Computed values

When the surface reaction cyclo[C(CH2CH3)CH2CH2CH2CH2CH](ads) → cyclo[C(CH2CH3)CH2CH2CH2CHCH](ads) + H(ads) on Ru(10-11) is calculated with optB88-vdW//rev-vdW-DF2 (remark: not checked against measurements), the reaction energy at infinite separation of the adsorbed species is -0.58 eV.
We ran r²SCAN+rVV10 on the reaction Zr(NMe2)4 → Zr(NMe2)3* + NMe2* (Zr(NMe2)4 = tetrakis(dimethylamido)zirconium) on Mo (110), bare (in-plane cell area 1.12 nm²) (remark: not checked against measurements) and found that its energy change of reaction from isolated reactants to adsorbed products is -4.02 eV.
When the reaction CCO* → CO* + C* on Ir(111) is calculated with RPBE//rev-vdW-DF2 (remark: not checked against measurements), the reaction energy at infinite separation of the adsorbed species is -0.71 eV.
We ran rev-vdW-DF2 on the reaction SiBr2I2* → SiBrI2* + Br* on Si-terminated TiSi(210) (axes b < c < a) (remark: not checked against measurements; an adsorbate has partly split) and found that its reaction energy at infinite separation of the adsorbed species is -0.89 eV.
We ran RPBE//r²SCAN+rVV10 on the reaction O-Co(C5H5)* + H2O → O-Co(OH)* + CpH (co-reactant's ligand exchange; following O-H* + CoCp2 → O-Co(C5H5)* + CpH; the grafted Co is bonded to one O and one OH of the surface) on α-cristobalite SiO2(101) with 4.9 single silanols per nm² (1.63 nm² cell) (remark: not checked against measurements; the reference surface isn't in its lowest form; the reference surface relaxed to a lower form) and found that its reaction energy from separated reactants to separated products is 0.56 eV, its ΔE_rxn from the separated reactants to the separated products, at the most favourable site found is 0.45 eV, its reaction energy from separated reactants to adsorbed products, before desorption is 0.25 eV and its desorption energy of the gaseous product is 0.32 eV.
We ran rev-vdW-DF2 on the reaction HF* → F* + H* on Rh(211) (remark: not checked against measurements) and found that its reaction energy at infinite separation of the adsorbed species is -0.64 eV.
We ran rev-vdW-DF2 on the step in which adsorbed Ta(CH3)3Cl2 and adsorbed Al(CH3)2 react to give adsorbed Ta(CH3)3Cl and adsorbed Al(CH3)2Cl on Al-terminated Al3Ta(110) (remark: this method puts whole depositions too far uphill; an adsorbed state has a lower form, perhaps behind a barrier) and found that its reaction energy at infinite separation of the adsorbed species is -2.24 eV.
When NH3* + F* → NH2* + HF* on Cu(111) is calculated with RPBE//rev-vdW-DF2 (remark: not checked against measurements), the reaction energy at infinite separation of the adsorbed species is 0.60 eV.
We ran optB88-vdW//r²SCAN+rVV10 on the reaction O-H* + Ru(EtCp)(NC4H4) → O-Ru(NC4H4)* + EtCpH (Ru(EtCp)(NC4H4) = (ethylcyclopentadienyl)(pyrrolyl)ruthenium) on amorphous Al2O3 with 7.2 OH/nm² (in-plane cell area 1.11 nm²) (remark: not checked against measurements; one patch of a glass that a learned potential made; the slab has a lower form) and found that its energy change of reaction from isolated reactants to adsorbed products is -0.18 eV, its reaction energy from the separated reactants to the separated products is 1.63 eV, its reaction energy from the separated reactants to the separated products, with the surface annealed is 1.28 eV and its desorption energy of the gaseous by-product is 1.80 eV.